Simulation summary

When CdO2Zn (space group P21) is calculated with DFT-r2SCAN, the bulk modulus is 92 GPa. When C9H10N2S2 (space group P-1) is calculated with r²SCAN+rVV10, the energy above hull is 227 meV/atom, the cohesive energy is 4.70 eV/atom and the density is 1.44 g/cm³. We ran r²SCAN+U+rVV10 on Br4CsInMn (space group P21/m) and found that its mean Bader basin volume (Cs) is 39.3 Å³, its mean Bader basin volume (Mn) is 14.3 Å³, its mean Bader basin volume (In) is 31.1 Å³ and its mean Bader basin volume (Br) is 39.5 Å³. We ran r²SCAN+rVV10 on C12H13N3S (space group P-1) and found that its elastic constant (C44) is 1.1 GPa, its elastic constant (C55) is 4.9 GPa, its elastic constant (C66) is 2.3 GPa, its elastic constant (C14) is -0.2 GPa, its elastic constant (C15) is -1.6 GPa and its elastic constant (C16) is 1.2 GPa. Experiment gives Fe3C (Pnma) a saturation moment per atom of 1.2 μB (cementite, 291 K, average per Fe atom at 18 C). When cohenite (triiron carbide) is calculated with DFT-r2SCAN, the net magnetic moment is 1.75 μB/atom. When Ag2Ca3Zn (space group Cmmm) is calculated with DFT-r2SCAN, the formation energy is -0.25 eV/atom. When P2S7Tl2Yb (space group C2/m) is calculated with r²SCAN+rVV10, the formation energy is -0.80 eV/atom. We ran DFT-r2SCAN on CaPd2Sb2 (space group I4/mmm) and found that its colour CIELAB (L*) is 72, its colour CIELAB (a*) is 4, its colour CIELAB (b*) is -1 and its colour CIELAB (C*) is 4. We ran DFT-r2SCAN on Ti3Pt4Cu (space group Pmma) and found that its nearest neighbours (Ti–Pt) is 2.66 Å and its nearest neighbours (Pt–Cu) is 2.71 Å. When Ba4CaCu3O9 (space group Pm-3n) is calculated with DFT-r2SCAN, the permittivity at 633 nm (ε1) is 2.2 and the permittivity at 633 nm (ε2) is 1.1. When Cl6KNbTl (space group P-31c) is calculated with r²SCAN+rVV10, the field gradient Vzz (Nb) is 13.9 ×10²¹ V/m², the field gradient's asymmetry (Nb) is 0.12, the quadrupole coupling size (Nb) is 108 MHz, the highest NQR line (Nb) is 17.9 MHz, the field gradient Vzz (Cl) is 7.91 ×10²¹ V/m² and the field gradient's asymmetry (Cl) is 0.75. When InMgZn17 (space group R3m) is calculated with DFT-r2SCAN, the quadrupole coupling size (In) is 116 MHz and the highest NQR line (In) is 19.3 MHz. When InMnTe3Ti (space group P21/m) is calculated with r²SCAN+rVV10, the nearest neighbours (Mn–Te) is 2.63 Å, the nearest neighbours (Ti–Te) is 2.83 Å and the nearest neighbours (In–Te) is 3.34 Å. When RuTa (space group Cmmm) is calculated with DFT-r2SCAN, the mean interband ε2 from 800 to 2500 nm is 24. When PaRb3Te8U3 (space group R-3m) is calculated with r²SCAN+rVV10, the field gradient Vzz (Rb) is -2.94 ×10²¹ V/m², the field gradient's asymmetry (Rb) is 0.30, the quadrupole coupling size (Rb) is 9.49 MHz and the highest NQR line (Rb) is 4.82 MHz. We ran DFT-r2SCAN on Ga2La3Zn (space group P4/mmm) and found that its mean interband ε2 from 800 to 2500 nm is 37. When In6SrZn (space group P4/mmm) is calculated with DFT-r2SCAN, the resistivity times mean free path along worst axis is 36.4 ×10⁻¹⁶ Ω m². We ran r²SCAN+rVV10 on CsAg2IBr2 (space group P21/m) and found that its theoretical least direct gap is 2.42 eV and its theoretical band gap with spin-orbit coupling is 2.30 eV. We ran DFT-r2SCAN on Nb6SnZn (space group Cmmm) and found that its electrons per atom (filled shells, Nb 4d) is 4.3, its band centre from the Fermi level (filled shells, Nb 4d) is -1.92 eV, its electrons per atom (filled shells, Zn 3d) is 9.9, its band centre from the Fermi level (filled shells, Zn 3d) is -7.10 eV, its electrons per atom (filled shells, Sn 5s) is 1.2 and its band centre from the Fermi level (filled shells, Sn 5s) is -8.60 eV. We ran DFT-r2SCAN on Ce3FeInS7 (space group P63) and found that its mean Bader charge (Ce) is 1.92 e, its mean Bader charge (Fe) is 1.07 e, its mean Bader charge (In) is 1.33 e and its mean Bader charge (S) is -1.16 e. When CuF6Tl3 (space group R-3m) is calculated with r²SCAN shifted to the HSE06 gap, the theoretical onset above band gap is 0.00 eV, the onset of direct absorption at 10 per μm is 1.83 eV, the direct absorption at 589 nm is 42 per μm and the efficiency of an ideal solar cell 0.5 μm thick by direct absorption is 28.1 %. When C11H16O2 (space group P21) is calculated with r²SCAN+rVV10, the electron density of states mass is 12 m_e, the effective density of conduction states at 300 K is 1.1e+21 per cm³, the distance to the next conduction band is 0.00 eV, the hole mass is 18 m_e, the hole density of states mass is 10 m_e and the effective density of valence states at 300 K is 8.3e+20 per cm³. We ran DFT-HSE06 on CoCsF6V (space group P-1) and found that its theoretical band gap is 3.58 eV. We ran DFT-r2SCAN on CuNa4O6Po (space group C2/c) and found that its hole mass (at 10° from [101]) is 16 m_e. When AgZn2AlS4 (space group I-42m) is calculated with DFT-r2SCAN, the electron density of states mass is 0.22 m_e, the effective density of conduction states at 300 K is 2.6e+18 per cm³, the distance to the next conduction band is 0.92 eV, the hole mass is 1.6 m_e, the hole density of states mass is 2.2 m_e and the effective density of valence states at 300 K is 8.1e+19 per cm³. We ran r²SCAN+rVV10 on AsLa5S5 (space group C2/m) and found that its field gradient Vzz (As) is -0.82 ×10²¹ V/m², its field gradient's asymmetry (As) is 0.88, its quadrupole coupling size (As) is 6.14 MHz and its highest NQR line (As) is 3.44 MHz. We ran DFT-r2SCAN on Rh9Ir2Cu (space group P4/mmm) and found that its interband ε2 (0.5 eV) is 249, its interband ε2 (0.75 eV) is 160, its interband ε2 (1 eV) is 93, its interband ε2 (1.25 eV) is 65, its interband ε2 (1.5 eV) is 48 and its interband ε2 (2 eV) is 32. We ran DFT-r2SCAN on SbTi12Zn3 (space group Pmmm) and found that its states at Fermi level with spin-orbit coupling is 0.73 per eV per atom. We ran r²SCAN+rVV10 on C26H20N4O18Tb2 (space group P-1) and found that its electron density of states mass is 6.5 m_e, its effective density of conduction states at 300 K is 4.2e+20 per cm³, its distance to the next conduction band is 0.00 eV, its hole mass is 32 m_e, its hole density of states mass is 16 m_e and its effective density of valence states at 300 K is 1.6e+21 per cm³. When LiPu2Rb3S6 (space group C2/m) is calculated with r²SCAN+rVV10, the mean Bader charge (Rb) is 0.80 e, the mean Bader charge (Li) is 0.92 e, the mean Bader charge (Pu) is 1.98 e and the mean Bader charge (S) is -1.21 e. We ran DFT-r2SCAN on GaIrZr (space group P-62m) and found that its mean Bader charge (Zr) is 1.72 e, its mean Bader charge (Ir) is -1.85 e and its mean Bader charge (Ga) is 0.13 e. We ran r²SCAN+SOC on BiLa2Se6Tl3 (space group C2/m) and found that its r2SCAN gap with the coupling is 0.77 eV.